## Ba2Mg3Si4 (space group P-1), strontium substituting for barium (SrBa) (14-fold site), substituted fraction x = 1/8
r2SCAN+SOC results
density of states N(E) averaged over approximately E_F ± 0.4 eV: 0.254 states/eV per atom

## chalcopyrite CuGaSe2 (space group I-42d), Ru substituting for Ga, 1 in 8
HSE results
computed largest gap near E_F: 0.294 eV
computed energy separation between the highest filled and lowest empty states: 0.000 eV
total spin magnetic moment of the cell: 1 μ_B
maximum site-projected spin moment: 0.922 μ_B
observed: undoped CuGaSe2 (chalcopyrite, I-42d): band gap 1.68 eV

## Ba2PtPdGa6 (space group R-3m), mercury substituting for gallium (HgGa), substituted fraction x = 1/18
HSE results
substitution energy: 0.4 eV

## Hf4FePt (space group P4/mcc), (101) surface plane, 6.3 Å thick film
PET-OMat-S (machine-learned potential) results
γ_surf: 1.8 J m⁻²

## CdZn2STe2 (space group P3m1), neutral zinc vacancy (VZn) (next to 4 Te), 24 atoms/cell
r²SCAN results
average nearest-neighbor outward relaxation at the defect site: -0.134 Å
max. displacement of host atoms: 0.214 Å

## Ta3Pt4 (space group I4/mmm), (110) surface plane, 11.9 Å thick film
GGA-PBEsol results
density of states N(E) averaged over approximately E_F ± 0.2 eV: 0.535 states/eV per atom

## Ti2N2S (space group Cmc21)
optB88-vdW results
computed VBM–CBM gap: 1.3 eV

## Pb3SnTe4 (space group R-3m), selenium substituting for tellurium (SeTe) (next to 3 Pb and 3 Sn), substituted fraction x = 1/16
PET-OMat-S (machine-learned potential) results
substitution energy: -0.2 eV

## Sc5RuPd4 (space group P4/mmm), (110) surface, 4.6 Å film
HSE results
density of states N(E) averaged over approximately E_F ± 0.2 eV: 0.522 states/eV per atom

## ZrIBr2 (space group Cmcm)
SCAN+rVV10 results
volume: 34 Å3/atom

## ordered Sr0.5Ca0.5AuZn (space group P-3m1)
r²SCAN results
volume: 23 Å3/atom

## MgMnF4 (space group C2/c), (001) surface plane, 7.3 Å thick film
r2SCAN+rVV10 results
remark: doubtful: it includes the strain energy of another functional's geometry
γ_surf: 0.8 J m⁻²

## Sr2MgIr4Ge3 (space group P-4m2), neutral germanium vacancy (VGe) (5-fold site), 30-atom cell, μ_i = μ_i(pure element)
GGA-PBEsol results
formation energy: 3.8 eV

## Zr4CN3 (space group P4/mmm), (110) surface, 4.6 Å film
r²SCAN results
density of states N(E) averaged over approximately E_F ± 0.2 eV: 0.458 states/eV per atom

## Zr2TiMo3N6 (space group P312), oxygen substituting for nitrogen (ON), substituted fraction x = 1/18
HSE results
remark: doubtful: the cells may differ in a second way, such as a distortion that only some of them made, so their differences needn't come from the stated change
density of states N(E) averaged over approximately E_F ± 0.4 eV: 0.217 states/eV per atom

## MgTi4InC2 (space group P-6m2)
GGA-PBEsol results
density of states N(E) averaged over approximately E_F ± 0.4 eV: 0.591 states/eV per atom

## Bi2STeI2 (space group Pm), sheet, 1 layer
HISS+SOC results
remark: doubtful
EA: 5.5 eV

## BiGaTeO6 (space group P312), (11-20) surface plane, 5.2 Å thick film
GGA-PBEsol results
γ_surf: 1.0 J m⁻²

## ordered AgCuAl0.5In0.5GaSe2Te2 (space group C2)
PBE0 results
computed VBM–CBM gap: 1.9 eV

## Cu2CdGeS3Se (space group Cm), (010) surface plane, 3.9 Å thick film
r2SCAN+rVV10 results
ionization potential (IP): 5.9 eV

## CaMnRuSi2 (space group I-4m2), (100) surface plane, 7.9 Å thick film
GGA-PBEsol results
density of states N(E) averaged over approximately E_F ± 0.2 eV: 0.676 states/eV per atom
electron spin polarization in an energy window around E_F: -22.73 %
maximum site-projected spin moment: 3.103 μ_B

## Ti3Pt2NiAl3 (space group P-62m)
GGA-PBEsol results
volume: 15 Å3/atom

## AgAl5 (space group P-3m1), (10-10) surface, 12.4 Å film
GGA-PBEsol results
γ_surf: 1.0 J m⁻²

## W3VS7Se (space group Pm), neutral sulfur vacancy (Vac_{S}) (site 3 of 7), 24 atoms/cell
vdW-DF-cx results
density of states N(E) averaged over approximately E_F ± 0.4 eV: 0.289 states/eV per atom
total spin magnetic moment of the cell: 0.003 μ_B
maximum site-projected spin moment: 0.002 μ_B

## CaTi2O4 (space group Cmcm)
AM05+U results
density of states N(E) averaged over approximately E_F ± 0.4 eV: 0.367 states/eV per atom

## ScTiIrCo (space group F-43m), hafnium substituting for titanium (HfTi), substituted fraction x = 1/8
GGA-PBEsol results
density of states N(E) averaged over approximately E_F ± 0.4 eV: 0.669 states/eV per atom
electron spin polarization in an energy window around E_F: 17.98 %
total spin magnetic moment of the cell: 7.479 μ_B
maximum site-projected spin moment: 1.022 μ_B

## MgPd7As2Te2 (space group I4/mmm), Se substituting for Te, 1 in 4
r²SCAN results
unit cell dimension a: 3.920 Å
c lattice constant: 29.33 Å
average bond length at the dopant site (5 nearest neighbors): 2.743 Å
atomic volume change ΔΩ/Ω_0: -1.262 %

## Rb2CdNiF6 (space group Fm-3m)
GGA-PBEsol results
remark: not the ground state
magnetic moment per atom: 0.2 μ_B/atom

## Li6P2Te7Se (space group Pm)
BLYP results
formation enthalpy: -0.6 eV per atom

## CaAgAl6 (space group P4/mmm), neutral Al vacancy (4-fold site), 32-atom cell, from the pure elements
r²SCAN results
formation energy: 1.1 eV

## AuAg4Sn, film with its surfaces parallel to the (010) planes, ca. 9 Å thick, in the ordered crystal's own setting, outermost Sn sites occupied by In
r²SCAN results
work function: 4.2 eV

## TiCu8 (space group I4/mmm)
PET-OMat-S (machine-learned potential) results
elastic stiffness c44: 68.89 GPa
Poisson's ratio from the Hill-averaged bulk and shear moduli: 0.370
longitudinal wave speed c_L in a polycrystal: 4.804 km/s
v_t (polycrystal): 2.180 km/s
Debye temperature from elastic wave velocities: 316.4 K